Calculated properties

We ran r2SCAN on CrRu3O8 (space group Cmmm) and found that its V/N is 10.3 Å³/atom.
We ran r²SCAN+rVV10 on NbTi3As5 (space group Cm) and found that its V/N is 17.7 Å³/atom.